NbPt2Zn (P4/mmm, No. 123) / r2SCAN / Drude plasma frequency 5.71 eV / √⟨v_F²⟩ 7.67 ×10⁵ m/s / bulk resistivity × electron mean free path 12.5 ×10⁻¹⁶ Ω m² / minimum plasma frequency 5.69 eV / Drude plasma energy (maximum over directions) 5.76 eV / resistivity–mean free path product along the best axis 12.3 ×10⁻¹⁶ Ω m²
Rb3Y(AsO4)2 (P-3m1) / r2SCAN shifted to the HSE06 gap / ordinary refractive index at 589 nm 1.68 / index of refraction for c-polarized light (589 nm) 1.69
AlCr2Te4 (Fd-3m, No. 227) / r2SCAN+rVV10 / saturation magnetisation μ_0M_s 0.43 T / spin polarization at the Fermi level 90 %
Y3NiSe2 (Immm, No. 71) / r2SCAN / atomic volume 23.7 Å³/atom